Sr2Rh4ZnSn3 in P-4m2, Al substituting for Sn (5-fold site), 16.7% Al / HSE / N(E) within ~0.4 eV of E_F: 0.336 states/eV per atom
Co4PdZr in No. 216, Mn at the Co position (Mn_Co), 1 in 16 / GGA-PBEsol / N(E) within ~0.4 eV of E_F: 1.224 states/eV per atom / spin polarization near E_F: -59.15 % / total spin magnetic moment of the cell: 23.32 Bohr magnetons / largest atomic spin magnetic moment: 2.639 Bohr magnetons
Ti4CrCN4 in C2/m, neutral C-on-N antisite (next to 2 Cr and 4 Ti), 30-atom cell / r²SCAN (remark: not the ground state) / N(E) within ~0.4 eV of E_F: 0.362 states/eV per atom / spin polarization near E_F: 4.80 % / total spin magnetic moment of the cell: 5.78 Bohr magnetons / largest atomic spin magnetic moment: 2.495 Bohr magnetons
MoRuV2 in No. 123 / DFT-LDA / N(E) within ~0.4 eV of E_F: 0.712 states/eV per atom
Mo5Nb2V in No. 139, Ta at the Nb position (Ta_Nb), 12.5% Ta / r²SCAN / N(E) within ~0.4 eV of E_F: 0.600 states/eV per atom
C2InNb4P in No. 187, S at the P position (S_P), 1 in 4 / rVV10 / N(E) within ~0.4 eV of E_F: 0.441 states/eV per atom
1T-niobium(IV) selenide / r²SCAN+D3(BJ) / N(E) within ~0.4 eV of E_F: 0.523 states/eV per atom
Sc4IrNi2Zn in R-3m, neutral Zn vacancy, 32-atom cell / GGA-PBEsol / N(E) within ~0.4 eV of E_F: 0.663 states/eV per atom
Al7Rh2Ru5 in No. 10, Si at the Al position (Si_Al) (site 3 of 4), 1 in 14 / r²SCAN / N(E) within ~0.4 eV of E_F: 0.516 states/eV per atom
Ca2PdPt3Zn4 in No. 115, Au at the Zn position (Au_Zn) (site 2 of 3), 1 in 16 / GGA-PBEsol / N(E) within ~0.4 eV of E_F: 0.314 states/eV per atom
MoRu2 in No. 156 / vdW-DF3-opt2 / N(E) within ~0.4 eV of E_F: 0.926 states/eV per atom
CoNi2Pt in No. 123, neutral antisite Ni on the Pt sublattice (Ni_Pt), 32-atom cell / r²SCAN / N(E) within ~0.4 eV of E_F: 0.900 states/eV per atom / spin polarization near E_F: -70.44 % / total spin magnetic moment of the cell: 32.78 Bohr magnetons / largest atomic spin magnetic moment: 2.107 Bohr magnetons
BCa2Ir in No. 160 / HSE / N(E) within ~0.4 eV of E_F: 0.464 states/eV per atom
Co3Fe3Ga2 in No. 47, neutral antisite Ga on the Fe sublattice (Ga_Fe) (next to 6 Co and 2 Fe), 32-atom cell / GGA-PBEsol / N(E) within ~0.4 eV of E_F: 0.768 states/eV per atom / spin polarization near E_F: -10.99 % / total spin magnetic moment of the cell: 33.39 Bohr magnetons / largest atomic spin magnetic moment: 2.690 Bohr magnetons
Ag4Mn3Te8 in No. 166, Bi at the Mn position (Bi_Mn), 1 in 6 / r²SCAN+rVV10 / N(E) within ~0.4 eV of E_F: 0.468 states/eV per atom / spin polarization near E_F: 45.15 % / total spin magnetic moment of the cell: 18.16 Bohr magnetons / largest atomic spin magnetic moment: 4.175 Bohr magnetons
IrB in Cmcm, Cu substituting for Ir, 1 in 16 / BEEF-vdW / N(E) within ~0.4 eV of E_F: 0.207 states/eV per atom
Ge2Nb5Sb in No. 69 / HSEsol / N(E) within ~0.4 eV of E_F: 0.434 states/eV per atom
GeNi6Pt in No. 187, neutral Ni vacancy (V_Ni) (site 2 of 2), 24-atom cell / optPBE-vdW / N(E) within ~0.4 eV of E_F: 1.484 states/eV per atom / spin polarization near E_F: -14.34 % / total spin magnetic moment of the cell: 3.31 Bohr magnetons / largest atomic spin magnetic moment: 0.234 Bohr magnetons
C4NbZr3 in No. 65, B at the C position (B_C) (next to 2 Nb and 4 Zr), 12.5% B / mBEEF / N(E) within ~0.4 eV of E_F: 0.187 states/eV per atom
NbRuSi in No. 189 / mBEEF / N(E) within ~0.4 eV of E_F: 0.639 states/eV per atom
Ga5MnZr in No. 123 / HSE / N(E) within ~0.4 eV of E_F: 0.309 states/eV per atom / spin polarization near E_F: -7.12 % / largest atomic spin magnetic moment: 3.066 Bohr magnetons
B4MoTa3W4 in No. 38 / HSE / N(E) within ~0.4 eV of E_F: 0.316 states/eV per atom
Ni2PdPtSi2 in No. 99, Co at the Ni position (Co_Ni), 1 in 8 / r²SCAN / N(E) within ~0.4 eV of E_F: 0.189 states/eV per atom
Ba2InO6Re in No. 225, Pd at the In position (Pd_In), 1 in 4 / vdW-DF2 / N(E) within ~0.4 eV of E_F: 0.289 states/eV per atom / spin polarization near E_F: 47.79 % / total spin magnetic moment of the cell: 5 Bohr magnetons / largest atomic spin magnetic moment: 1.616 Bohr magnetons